Simulation summary

MoC on 2.5 nm HfO2 and 0.7 nm SiO2, cap plane with 2 Sc, contact plane with 1 Nb was studied in PBEsol interface line-up with HSE06 oxide band edges, where its gate effective work function equals 4.47 eV. the TiN gate on 1.8 nm of HfO2 over 0.75 nm of interfacial SiO2 (1 Al and 1 Y in the atomic plane of the cap) was studied in PBEsol interface lineup with HSE06 oxide band edges, where its gate effective work function equals 4.03 eV. HfN/HfO2 (2.4 nm)/SiO2 (0.5 nm) with 3 C in the oxygen plane was studied in PBEsol interface line-up with HSE06 oxide band edges, where its gate effective work function equals 4.44 eV.